Computed values

| crystal | symmetry | functional | result |
|---|---|---|---|
| TiMnGa2 | No. 123 | r²SCAN | unscreened free-electron (Drude) plasma energy 4.33 eV; first (lowest) plasmon energy 16.00 eV; solar absorptance α_s (opaque) 46 %; daylight transmission at 10 nm thickness 26 %; hyperbolic bandwidth 0.00 eV; average interband ε₂ between 800 and 2500 nm 28 |
| NbNi8 | No. 139 | r²SCAN | B_0 223 GPa |
| beta-BiAsO4 | - | GW (G0W0 from r2SCAN) | calculated smallest direct band-gap energy E_g,dir 5.02 eV; quasi-particle pole strength at the valence band top 0.78; Z factor at the conduction band edge 0.82; calculated E_g^SOC 4.38 eV; calculated lowest direct energy gap with spin–orbit effects 4.50 eV |
| K2CeCuCl8 | No. 2 | r2SCAN+U+rVV10 | net magnetic moment μ 0.00 μB/atom |